First-principles data

Calculations on calcium substituting for aluminum in ordered Ga0.125Al0.875N (Cm, No. 8) (an ordered alloy, on the 2a site with 4 N neighbours at a mean 1.90 Å) with DD-RSH-CAM yield a shortest Ca–N bond length, q = +2 of 2.20 Å, an off-center displacement of Ca (charge state +2) of 0.15 Å, a shortest Ca–N bond length, q = +1 of 2.18 Å, an off-center displacement of Ca (charge state +1) of 0.15 Å, a shortest Ca–N bond length, q = 0 of 2.18 Å and an off-center displacement of Ca (charge state 0) of 0.12 Å.
Calculations on acetylacetone (enol) adsorbed on bare 4H-SiC(11-20) (coverage 0.93 per nm², reacted: split into C5H7O2 (on C and Si) and H (on C), 1 O-H bond opened and 1 C-C bond formed) with rev-vdW-DF2//r²SCAN+rVV10 (remark: the same calculation in r2SCAN+rVV10 missed its lab check; other products may be lower) yield an energy of reactive adsorption from the gas phase, negative for exothermic adsorption of -4.92 eV.
Calculations on substitutional gold neighboring substitutional germanium in diamond cubic Si (charge +1, spin 1, about Cs symmetry, nucleus: Si with 4 Si at 2.35 to 2.36 Å, 5.94 Å from the atom with the most spin, mean of 4 alike) with PBEsol on HSE06 geometries (remark: the ground state is unsure; the isotropic part lacks core polarization) yield a ²⁹Si isotropic hyperfine coupling constant of -8.41 MHz and a ²⁹Si anisotropic hyperfine parameter b (with A∥ = a + 2b) of -2.10 MHz.
Calculations on polar orthorhombic (Pca21) Hf0.5Zr0.5O2 with Zn on 3.12% of the cation sites and W on 3.12% of the cation sites (stress-free, one quasi-random Hf15Zr15ZnWO64 cell) with DFT-r2SCAN (remark: not checked against measurements) yield a bulk modulus (Voigt–Reuss–Hill average) of 193 GPa and a shear modulus (Voigt–Reuss–Hill average) of 104 GPa.
With r²SCAN-D4//ωB97X-D3(BJ), we obtain for the gas-phase formation of MoH2(O)2 and BH2Cl from MoH(O)2Cl and BH3 via ligand exchange (remark: not checked against measurements) an enthalpy of reaction at 298 K of 56.2 kJ mol⁻¹.
With DFT-HSE06, we obtain for Ru on In's site in bixbyite In2O3 (Ia-3) (on the In site with 6 O neighbours at a mean 2.18 Å, net spin 3 μB at charge +2 and 2 μB at charge +1) (remark: such barriers missed their lab check, and real ones can be far lower) a classical thermal barrier for electron capture from the 1D configuration-coordinate model, starting charge state +2 of 0.12 eV and a Marcus barrier height for electron trapping at the defect with charge +2 of 0.11 eV.
With rev-vdW-DF2, we obtain for *CHCHCHCHCH → *CHCHCCHCH + *H over Rh(100) (remark: not checked against measurements) a reaction energy E_rxn, non-interacting separate adsorbates of -0.42 eV.
With harmonic transition-state theory on rev-vdW-DF2, we obtain for N2H4* → NH2NH* + H* on Mo(110) already carrying 1.1 × 10¹⁴ C6H6/cm² (1.75 nm² cell) (remark: this method missed its lab check on clean surfaces' barriers) a log10 kf(200 °C) in s⁻¹ of 9.6, a log10 kf(300 °C) in s⁻¹ of 10.1, a log10 kf(400 °C) in s⁻¹ of 10.5 and a log₁₀(k_−1/s⁻¹), reverse step, per site with θ = 1 for each reacting adsorbate, T = 300 °C of -2.8.
Calculations on the reaction In-O-H* + Zr(NMe2)4 → In-O-Zr(NMe2)3* + HNMe2 (next cycle's ligand exchange; following O-H* + InMe3 → O-InMe2* + CH4 and then O-InMe2* + H2O → O-InMe(OH)* + CH4 and then O-InMe(OH)* + H2O → O-In(OH)2* + CH4; the grafted In is bonded to one O and one OH of the surface) on α-cristobalite SiO2(101) with a single-silanol density of 4.9 nm⁻² (1.63 nm² cell) with transition-state theory on rev-vdW-DF2//r²SCAN+rVV10 (remark: r2SCAN+rVV10 missed its lab check on barriers; a barrierless path may exist; a lower path may exist; the products lie above the transition state; the starting surface has a lower form) yield a log10 k for the surface reaction of the adsorbed reactant (k in s⁻¹, 100 °C) of 6.9, a log10 k for the surface reaction of the adsorbed reactant (k in s⁻¹, 200 °C) of 7.9, a log10 k for the surface reaction of the adsorbed reactant (k in s⁻¹, 300 °C) of 8.5 and a log10 k for the surface reaction of the adsorbed reactant (k in s⁻¹, 400 °C) of 9.0.
Calculations on an O atom (bonded to 3 Ga; 3.39 Å from the defect) at an O vacancy with one H 2.3 Å away (charge -1; as H on metal; the missing O was bonded to 3 Ga; the metals nearest to the vacant site are Ga at 1.0 Å, Ga at 1.7 Å, Ga at 3.0 Å, Ga at 3.5 Å and Ga at 3.6 Å) in Ga2O3 in the amorphous state with HSE06 on r²SCAN geometries (remark: such values missed their lab check; a learned potential made the glass; metals trap two of the electrons; includes a lasting rearrangement of the glass; the sign means little, as η is near 1) yield a NQCC C_Q for ¹⁷O of 6.15 MHz.
Calculations on an O atom (in C2H3O2; bonded to C, and to 2 La of the surface; accepting an H bond from O) of the adsorbed product of the step OH* + AcOH → OAc* + H2O on hexagonal La2O3(0001) hydroxylated to 10.0 OH groups/nm² (coverage 0.83 per nm²) with HSE06 ΔSCF on r²SCAN+rVV10 geometries (remark: not checked against measurements; one of several forms of this termination; the surface is metastable, as it has a lower form; the product may have lower forms; a little less sure, as it converged slowly) yield an O 1s core-level shift (CLS) from the line of O bound to C in gas-phase AcOH of -2.59 eV.
Calculations on an O atom (bonded to 2 In and 1 Ga; 3.54 Å from the defect) at an O vacancy holding two H (charge +2; as one H on metal and a hydroxyl; the missing O was bonded to 1 In and 2 Ga; nearest metals Ga at 1.8 Å, Ga at 1.9 Å, In at 2.5 Å, Ga at 3.2 Å and Ga at 3.6 Å) in amorphous indium gallium oxide with an atomic In:Ga ratio of 1:5 with HSE06 on r²SCAN geometries (remark: such values missed their lab check; a learned potential made the glass) yield a NQCC C_Q for ¹⁷O of 6.28 MHz.